[r2SCAN + Landauer transport] the asymmetric 43.1° grain boundary (3 -15 5)/(13 -9 3) (Σ37) in fcc Cu (remark: this method missed its lab check): areal resistance = 0.206 fΩ m², average probability that an electron coming from the (3 1̄5 5) grain is reflected = 18.5 %, average probability that an electron coming from the (13 9̄ 3) grain is reflected = 19.7 %, Landauer conductance per unit cross-sectional area = 0.9252 ×10¹⁵ S/m²
[LAK + Landauer transport] Σ7 (21-30)[0001] symmetric tilt grain boundary in hcp Hf (remark: the same calculation in r2SCAN missed its lab check): areal resistance = 3.76 fΩ m², electron reflection coefficient R (mean) = 65.7 %, Landauer conductance per unit cross-sectional area = 0.1748 ×10¹⁵ S/m²
[LAK + Landauer transport] the Σ13 (320)[001] symmetric tilt grain boundary in bcc Mo (remark: the same calculation in r2SCAN missed its lab check): areal resistance = 0.724 fΩ m², electron reflection coefficient R (mean) = 45.4 %, Landauer conductance per unit cross-sectional area = 0.6269 ×10¹⁵ S/m²
[PBEsol + Landauer transport] Σ25 (430)[001] symmetric tilt grain boundary in bcc W (remark: the same calculation in r2SCAN missed its lab check): areal resistance = 0.873 fΩ m², electron reflection coefficient R (mean) = 44.0 %, Landauer conductance per unit cross-sectional area = 0.5048 ×10¹⁵ S/m²
[r2SCAN + Landauer transport] fcc Ir Σ3 [11̄0] ATGB with (445̄)/(2̄2̄7) planes (remark: this method missed its lab check): areal resistance = 0.560 fΩ m², average probability that an electron coming from the (445̄) grain is reflected = 50.9 %, average probability that an electron coming from the (2̄2̄7) grain is reflected = 54.2 %, Landauer conductance per unit cross-sectional area = 0.9383 ×10¹⁵ S/m²
[PBEsol + Landauer transport] the fcc Cu(111) / L12 Al3Zr(111) junction, listed from the bottom up, matched at 16:3 surface cells, strained by up to 0.5%, each crystal's close-packed rows turned from the last one's by 30° (remark: the same calculation in r2SCAN missed its lab check on sharp joins of pure metals; an idealized interface): areal resistance = 1.34 fΩ m², R̄ (incident from bottom Cu) = 62.8 %, mean R for electrons entering the interface from the upper Al₃Zr = 47.9 %, Landauer conductance per unit cross-sectional area = 0.4128 ×10¹⁵ S/m²
[PBEsol + Landauer transport] Rh (fcc) GB Σ9 (771)/(5̄5̄7) (asymmetric tilt about [11̄0]) (remark: the same calculation in r2SCAN missed its lab check): areal resistance = 0.423 fΩ m², average probability that an electron coming from the (771) grain is reflected = 49.7 %, average probability that an electron coming from the (5̄5̄7) grain is reflected = 48.1 %, Landauer conductance per unit cross-sectional area = 1.155 ×10¹⁵ S/m²
[PBEsol + Landauer transport] Σ5 (210)[001] symmetric tilt grain boundary in CsCl-type RuAl (remark: the same calculation in r2SCAN missed its lab check on pure metals' clean boundaries): areal resistance = 1.70 fΩ m², electron reflection coefficient R (mean) = 69.5 %, Landauer conductance per unit cross-sectional area = 0.4080 ×10¹⁵ S/m²
[PBEsol + Landauer transport] structure with 4 atomic layers of bcc molybdenum (110) sandwiched between fcc rhodium (111) leads, stacking sequence from the bottom, 6:5:6 surface-cell match, coherency strain at most 3%, relative azimuthal rotation of close-packed rows between neighbours 19° then 19°, twin relationship between the leads (remark: the same calculation in r2SCAN missed its lab check on sharp joins of pure metals; an idealized interface; a lower structure may exist): areal resistance = 1.53 fΩ m², electron reflection coefficient R (mean) = 77.3 %, Landauer conductance per unit cross-sectional area = 0.5046 ×10¹⁵ S/m²
[r2SCAN + Landauer transport] the (32-53) twin boundary in hcp Ru (remark: this method missed its lab check): areal resistance = 0.669 fΩ m², electron reflection coefficient R (mean) = 51.5 %, Landauer conductance per unit cross-sectional area = 0.7708 ×10¹⁵ S/m²
[LAK + Landauer transport] asymmetric 44.4° grain boundary (1 -11 5)/(-1 -1 1) (Σ21) in CsCl-type NiAl (remark: the same calculation in r2SCAN missed its lab check on pure metals' clean boundaries): areal resistance = 0.785 fΩ m², average probability that an electron coming from the (1 1̄1 5) grain is reflected = 43.3 %, average probability that an electron coming from the (1̄ 1̄ 1) grain is reflected = 46.9 %, Landauer conductance per unit cross-sectional area = 0.5743 ×10¹⁵ S/m²
[LAK + Landauer transport] the CsCl-type IrAl(110) / 4 atomic planes of hcp Ru(0001) / CsCl-type IrAl(110) junction, listed from the bottom up, matched at 5:10:5 surface cells, strained by up to 3.2%, close-packed rows parallel (remark: the same calculation in r2SCAN missed its lab check on sharp joins of pure metals; an idealized interface): areal resistance = 11.3 fΩ m², electron reflection coefficient R (mean) = 76.1 %, Landauer conductance per unit cross-sectional area = 0.06727 ×10¹⁵ S/m²
[LAK + Landauer transport] Σ33 (441)[1-10] symmetric tilt grain boundary in bcc Ta (remark: the same calculation in r2SCAN missed its lab check; may depend on the cell's size): areal resistance = 0.847 fΩ m², electron reflection coefficient R (mean) = 57.9 %, Landauer conductance per unit cross-sectional area = 0.6843 ×10¹⁵ S/m²
[r2SCAN + Landauer transport] D023 Al3Zr(114) / 2.6 O atoms per nm² / D023 Al3Zr(114) junction, bottom layer named first, in-plane close-packed rows parallel, upper lead aligned with lower lead (remark: this method missed its lab check on sharp joins of pure metals; an idealized interface): areal resistance = 1.36 fΩ m², electron reflection coefficient R (mean) = 34.2 %, Landauer conductance per unit cross-sectional area = 0.2507 ×10¹⁵ S/m²
[PBEsol + Landauer transport] Σ17 (223)[1-10] symmetric tilt grain boundary in rock-salt ZrN (remark: the same calculation in r2SCAN missed its lab check on pure metals' clean boundaries): areal resistance = 2.61 fΩ m², electron reflection coefficient R (mean) = 75.1 %, Landauer conductance per unit cross-sectional area = 0.2883 ×10¹⁵ S/m²
[LAK + Landauer transport] the asymmetric 43° grain boundary (-5 -3 4)/(0 -1 3) in θ-CuAl2 (remark: the same calculation in r2SCAN missed its lab check on pure metals' clean boundaries): areal resistance = 0.888 fΩ m², average probability that an electron coming from the (5̄ 3̄ 4) grain is reflected = 44.1 %, average probability that an electron coming from the (0 1̄ 3) grain is reflected = 49.7 %, Landauer conductance per unit cross-sectional area = 0.5282 ×10¹⁵ S/m²
[PBEsol + Landauer transport] bcc Mo(110) / 3.5 O atoms per nm² / bcc W(110) junction, bottom-up layer order, up to 0.3% applied strain, close-packed rows parallel (remark: the same calculation in r2SCAN missed its lab check on sharp joins of pure metals; an idealized interface): areal resistance = 0.564 fΩ m², R̄ (incident from bottom Mo) = 45.7 %, average reflection probability R for electrons incident from the upper W side = 27.2 %, Landauer conductance per unit cross-sectional area = 0.6461 ×10¹⁵ S/m²
[PBEsol + Landauer transport] Mo-terminated A15 Mo3Al(001) / 8.2 F atoms per nm² / AlMo2-terminated A15 Mo3Al(001) junction, from bottom to top, no twist between close-packed directions (remark: the same calculation in r2SCAN missed its lab check on sharp joins of pure metals; an idealized interface; a lower structure may exist): areal resistance = 3.15 fΩ m², electron reflection coefficient R (mean) = 63.7 %, Landauer conductance per unit cross-sectional area = 0.2019 ×10¹⁵ S/m²
[LAK + Landauer transport] hcp Re twin boundary with twin plane (314̄2) (remark: the same calculation in r2SCAN missed its lab check): areal resistance = 1.95 fΩ m², electron reflection coefficient R (mean) = 67.5 %, Landauer conductance per unit cross-sectional area = 0.3457 ×10¹⁵ S/m²
[r2SCAN + Landauer transport] Ir2Si-terminated MnP-type IrSi(101) / 7.3 F atoms per nm² / Ir2Si-terminated MnP-type IrSi(101) junction, bottom to top, close-packed rows parallel, leads twinned (remark: this method missed its lab check on sharp joins of pure metals; an idealized interface; may not be converged; a lower structure may exist): areal resistance = 9.14 fΩ m², electron reflection coefficient R (mean) = 69.2 %, Landauer conductance per unit cross-sectional area = 0.07569 ×10¹⁵ S/m²
[r2SCAN + Landauer transport] (102) twin boundary in TiSi₂ with the C54 structure, with c the longest axis and a the shortest (remark: this method missed its lab check on pure metals' clean boundaries): areal resistance = 1.70 fΩ m², electron reflection coefficient R (mean) = 50.9 %, Landauer conductance per unit cross-sectional area = 0.2989 ×10¹⁵ S/m²
[PBEsol + Landauer transport] 7 atomic planes of B1 TaN(111), Ta-terminated, between Os₂Al₃-type Ru₂Al₃(110) electrodes, bottom-up layer order, 4:15:4 surface meshes in the common cell, largest strain 3.2%, in-plane misorientation of close-packed rows 11° between layers 1 and 2 and 11° between layers 2 and 3 (remark: the same calculation in r2SCAN missed its lab check on sharp joins of pure metals; an idealized interface): areal resistance = 4.40 fΩ m², electron reflection coefficient R (mean) = 69.6 %, Landauer conductance per unit cross-sectional area = 0.1581 ×10¹⁵ S/m²
[r2SCAN + Landauer transport] rock-salt TiC(001) / bcc W(110) junction, layers listed bottom to top, 5:7 commensurate supercell, up to 1.8% strain, close-packed directions misaligned by 9° between successive crystals (remark: this method missed its lab check on sharp joins of pure metals; an idealized interface): areal resistance = 7.64 fΩ m², average reflection probability for electrons incident from the lower TiC = 66.0 %, average reflection probability R for electrons incident from the upper W side = 87.9 %, Landauer conductance per unit cross-sectional area = 0.1008 ×10¹⁵ S/m²
[LAK + Landauer transport] the asymmetric 43.2° grain boundary (5 -8 4)/(-10 -2 1) (Σ35) in CsCl-type RhAl (remark: the same calculation in r2SCAN missed its lab check on pure metals' clean boundaries): areal resistance = 3.51 fΩ m², average probability that an electron coming from the (5 8̄ 4) grain is reflected = 58.2 %, average probability that an electron coming from the (1̄0 2̄ 1) grain is reflected = 61.6 %, Landauer conductance per unit cross-sectional area = 0.1709 ×10¹⁵ S/m²